Compound, Case, Functional, Remark, Favored charge state at E_F = E_V of monoclinic HfO₂ [e], Most stable charge state with the Fermi level at the conduction-band minimum of monoclinic HfO₂ [e]
O vacancy near the interface of monoclinic-phase HfO₂(001) on an amorphous SiO₂ layer, "0.7 Å into monoclinic HfO₂ from interface 1, site bonded to 2 Hf", TASK, one site in one model; shallow levels aren't counted, 2, 0.00